Simulation summary

DFT-r2SCAN gives Mo3W [Ibam, no. 72] a ΔEf of 0.37 eV/atom. ensemble Monte Carlo (on r2SCAN's valleys corrected by HSE06) gives chalcopyrite CuAlS2 [I-42d] a drift velocity of electrons in an electric field of 100 kV/cm of 1.18 10⁷ cm/s. DFT-r2SCAN gives scheelite-type VLuO4 a maximum directional lattice thermal conductivity at 300 K from the Boltzmann transport equation with r2SCAN of 6.73 W m-1 K-1. r2SCAN+U gives V3O4F2 [Pmn21] a modulus of rigidity (G) of 88 GPa and an elastic modulus (E) of 229 GPa. DFT-r2SCAN predicts that In6S7 [P2_1/m, no. 11] (temperature: 300) has a lattice thermal conductivity along the c axis at 300 K (BTE, r2SCAN) of 0.43 W m-1 K-1. As measured, Ca3P2O8 (hexagonal, R3c) has a Young's modulus of 100 GPa (ceramic). DFT-r2SCAN predicts that gamma-Ca3P2O8 has a modulus of rigidity (G) of 49 GPa and an elastic modulus (E) of 129 GPa. DFT-r2SCAN gives G-phase Co16Nb6Ge7 a ΔEf of -0.21 eV/atom. r2SCAN, with independent particles predicts that Er3Tl [Pnma] (gap: HSE06, wavelength: 365, period: 100, width: 30, height: 150) has a thin-film refractive index (n) at λ = 365 nm of 1.89 and an extinction coefficient k of the film at 365 nm of 1.81. DFT-r2SCAN predicts that the (101) surface of TiPtSi [Pnma] has a work function φ of 4.14 eV. strained cells' levels (r2SCAN, without spin-orbit coupling) predicts that Bi2CaTe4 [R-3m, no. 166] has an electron deformation potential of 3.5 eV. DFT-r2SCAN predicts that NbHf2C [R-3m, no. 166] has a ρ of 11.35 g cm⁻³, an energy above the convex hull of competing phases of 157 meV atom⁻¹, an E_coh of 7.12 eV/atom and a DOS at EF of 0.63 per eV per atom. G0W0 with the Wannier-Mott model (from r2SCAN) gives In2GeSe [I-42d] (remark: with the binding by the Wannier-Mott model) a calculated G0W0+BSE optical gap of 0.31 eV and a G0W0-BSE energy of the first direct exciton of 0.31 eV. DFT-r2SCAN gives the (2 1 1) face of Ni2Gd [Fd-3m, no. 227] a surface energy per unit area of 1.61 J/m2. DFT-HSE06 gives antifluorite Li2Se a calculated smallest direct band-gap energy Eg,dir of 4.39 eV and a calculated E_gap with SO coupling of 3.68 eV. DFT-r2SCAN gives the (1 0 -2) face of V3ScO9 [P2_1/m, no. 11] a surface energy per unit area of 0.48 J/m2. HSE06 with spin-orbit coupling where it matters, at 300 K gives GeAs4Se7 [P-3m1, no. 164] a HSE06 electron DOS mass of 0.21 m_0.